Ag7Co (space group Fmmm) by HSE -> calculated band-gap energy 0.0 eV
CdPtRh2 (space group Cmmm), lattice parameters set to PtRh2Zn values by HSE -> calculated band-gap energy 0.0 eV